Calculated properties

| crystal | space group | system | theory | remark | work function [eV] | experimental value |
|---|---|---|---|---|---|---|
| Li2PdAl | F-43m | (110) surface, 10.8 Å film | PBEsol | - | 3.84 | - |
| anti-NiAs-type niobium(III) nitride (101̄0) surface | - | 7.8 Å thick film | PBE | - | 3.62 | NbN (phase not stated): work function = 3.92 eV |
| B2 ScRu | Pm-3m | (110) surface, 9.1 Å film | PBEsol | - | 3.70 | - |
| CoAg | P-6m2 | (11-20) surface, 6.7 Å film | LDA | - | 4.41 | - |
| CuAu-type LiBi (110) surface | - | 11.8 Å thick film | r2SCAN | doubtful | 4.04 | - |
| tetragonal ordered Hf₀.₅Ti₀.₅N (110) surface | P4/mmm | 8.8 Å thick film | PBEsol | - | 2.38 | - |
| hexagonal LiIr (112̄0) surface | P6̄m2 | 4.0 Å thick film | RPBE | - | 3.49 | - |
| TiRuNiAl | P4mm | (110) surface, 8.7 Å film | LDA | - | 4.50 | - |
| TaNbC2 | R-3m | (11-20) surface, 6.3 Å film | PBEsol | - | 4.18 | - |
| orthorhombic MoCr₂Ge₆ (001) surface | C222 | 13.4 Å thick film | PBE | doubtful | 4.36 | - |
| SrAg2 | Imma | (110) surface, 4.0 Å film | r2SCAN | - | 2.82 | - |
| CaFeCoP2 | I-4m2 | (100) surface, 3.8 Å film | PBE+D2 | doubtful | 4.13 | - |
| orthorhombic platinum monosilicide (010) surface | - | 5.4 Å thick film | optB88-vdW | - | 5.04 | PtSi (Pnma): work function = 5.4 eV (300 K) |
| orthorhombic Mn₂CoO₃ (001) surface | Immm | 17.8 Å thick film | PBE | - | 3.38 | - |
| tetragonal BaAl₄ (100) surface | I4/mmm | 11.3 Å thick film | r2SCAN | - | 3.50 | - |
| RuTi | - | (110) film, ca. 9 Å thick, outermost ruthenium exchanged for iridium | LDA | - | 4.80 | - |
| RuNiGeSi | P21 | (001) surface, 4.7 Å film | PBE | - | 4.62 | - |
| L12 AuCu3 | Pm-3m | (111) surface, 6.5 Å film | MS2 | - | 4.96 | - |
| copper (110) surface | - | 6.3 Å thick film | PBE | - | 4.35 | work function = 4.5 eV (single crystal, (110) face, angle-resolved photoemission) |
| FePdSi2 | P21 | (001) surface, 18.7 Å film | r2SCAN | doubtful | 4.63 | - |
| orthorhombic ordered Ta₀.₅Nb₀.₅N (100) surface | Amm2 | 7.4 Å thick film | PW91 | - | 4.27 | - |
| hcp metallic silver (112̄0) surface | - | 5.7 Å thick film | PBE | - | 4.23 | Ag (Fm-3m): work function = 4.26 eV (pure bulk) |
| Ti5VC6 | C2/m | (010) surface, 9.0 Å film | r2SCAN | - | 3.67 | - |
| ordered Ga₀.₅Al₀.₅N | - | (110) film, thickness ≈ 8 Å, indexed as {100} in the underlying cubic cell, Y substituted for the outermost Al | LDA | doubtful | 2.05 | - |
| tetragonal FeCoPd (110) surface | I4mm | 9.7 Å thick film | PBEsol | - | 4.80 | - |
| NiFe | - | (110) film, about 10 Å thick | WC | - | 4.43 | - |
| orthorhombic TiPdSi₂ (100) surface | Pmn2₁ | 7.8 Å thick film | LDA | - | 4.67 | - |
| orthorhombic ordered W₀.₅Mo₀.₅Si₂ (010) surface | Cmmm | 15.7 Å thick film | AM05 | - | 4.35 | - |
| tetragonal SnCuO₂ | P4mm | sheet, 2-layer | PBE+D3(BJ) | - | 5.12 | - |
| cubic iron monoaluminide (110) surface | Pm3̄m | 8.3 Å thick film | LDA | - | 4.81 | - |
| hexagonal CoCu (112̄0) surface | P6̄m2 | 8.6 Å thick film | RPBE | - | 4.31 | - |
| Ta3Ge2Si4 | - | (001) film, about 13 Å thick ({0001} on the underlying hexagonal axes), with Sn for the outermost Si | PBEsol | - | 3.98 | - |